First-principles data

Calculations on H2O on O-precovered Ir(111) (9.7 O/nm²) (periodic surface cell of 1.03 square nanometres) with rev-vdW-DF2 (remark: the layer rearranges into a higher form than its reference, and a lower one may exist; the search may have missed a lower arrangement of the layer) yield a nearest surface Ir distance from adsorbate O of 2.27 angstrom and a d_O–H of the adsorbed species of 0.98 angstrom.